Simulation summary

At the DFT-r2SCAN level, Ta10Ge7 (P-31m, No. 162) shows an average volume per atom of 16.5 Å³/atom. According to DFT-HSE06, H4NCl (P-43m) has an average volume per atom of 9.5 Å³/atom. According to PET-OMat-S (machine-learned potential), W2IrRh (P4/mmm, No. 123) has an average volume per atom of 15.1 Å³/atom. According to PET-OMat-S+D3(BJ) (machine-learned potential), WMo2Se3Te3 (Cm, No. 8) has an average volume per atom of 22.1 Å³/atom. At the DFT-r2SCAN level, Mg2Pt4Al3Ga (Pmm2, No. 25) shows an average volume per atom of 16.6 Å³/atom. At the PET-OMat-S (machine-learned potential) level, TiNb2Mo3 (P4/mmm, No. 123) shows an average volume per atom of 16.6 Å³/atom. At the DFT-r2SCAN level, CdHg4Se3S2 (P1) shows an average volume per atom of 28.1 Å³/atom. At the PET-OMat-S (machine-learned potential) level, Hf4Ni3Au (Pm, No. 6) shows an average volume per atom of 17.2 Å³/atom. According to DFT-r2SCAN, Si5Ge3N16 (P-1, No. 2) has an average volume per atom of 7.7 Å³/atom. At the DFT-r2SCAN level, La3PAs2 (Immm, No. 71) shows an average volume per atom of 29.1 Å³/atom. At the SevenNet-l3i5 (machine-learned potential) level, Li3PrSb2 (P-3m1, No. 164) shows an average volume per atom of 22.7 Å³/atom. According to PET-OMAD-S (machine-learned potential), Ir3Zn2 (R-3m) has an average volume per atom of 13.8 Å³/atom.